DFT results

compound; space group; theory; heat of formation [eV per atom]
Cd2HgSeTe2; P3m1; DFT (PBEsol); -0.34